Calculated properties

[r²SCAN] (100) CuGe2O7Sr2 surface (P-421m, No. 113), 12.4 Å film: surface energy = 1.11 J/m²
[GGA-PBEsol] (110) ErTl surface (Pm-3m, No. 221), 5.3 Å film: surface energy = 0.83 J/m²